Calculations on Si-site Au (Au_Si) in 3C-SiC (F-43m, no. 216) (1×10^20 uncharged defects per cm³, each with 3 unpaired electrons) with PBEsol (partly with r²SCAN force constants) + T-matrix and Boltzmann transport (remark: the same calculation in r2SCAN missed its lab check; leaves out scattering by the defect's spin or reorientation; from a small supercell, whose images affect the defect strongly) yield a phonon thermal conductivity at 300 K with mean free paths limited to 20 nm by boundary scattering of 29.7 W/(m·K), a phonon thermal conductivity at 300 K with mean free paths limited to 100 nm by boundary scattering of 66.0 W/(m·K) and a phonon thermal conductivity at 300 K with mean free paths limited to 1000 nm by boundary scattering of 104 W/(m·K).
With PBEsol (partly with r²SCAN force constants) + T-matrix and Boltzmann transport, we obtain for a F interstitial (F_i) in α-GaN (charge state -1, free-carrier scattering neglected, defect concentration 1 × 10²⁰ cm⁻³, directionally averaged) (remark: the same calculation in r2SCAN missed its lab check on dopants that give free carriers; the defect's scattering is probably a little low) a lattice thermal conductivity κ_L at 300 K with the defect modeled as a massless force-constant perturbation of 158 W/(m·K).
Calculations on In-site As (As_In) in rhombohedral zinc indium gallium oxide ZnInGaO4 (R3m, no. 160) (ordered model, charge q = 0, n_def = 1×10²⁰ cm⁻³) with PBEsol (partly with r²SCAN force constants) + T-matrix and Boltzmann transport (remark: the same calculation in r2SCAN missed its lab check; the real, disordered material conducts heat much less well) yield a lattice thermal conductivity perpendicular to the c axis at 300 K of 21.1 W/(m·K) and a κ_ph(300 K) along c of 15.5 W/(m·K).
With PBEsol (partly with r²SCAN force constants) + T-matrix and Boltzmann transport, we obtain for a Mg interstitial (Mg_i) in corundum (Al2O3) (charge state +2, free-carrier scattering neglected, defect concentration 1 × 10²⁰ cm⁻³, directionally averaged) (remark: the same calculation in r2SCAN missed its lab check on dopants that give free carriers; the defect's scattering is probably a little low) a phonon thermal conductivity at 300 K with mean free paths limited to 20 nm by boundary scattering of 10.4 W/(m·K), a phonon thermal conductivity at 300 K with mean free paths limited to 100 nm by boundary scattering of 16.8 W/(m·K) and a phonon thermal conductivity at 300 K with mean free paths limited to 1000 nm by boundary scattering of 25.0 W/(m·K).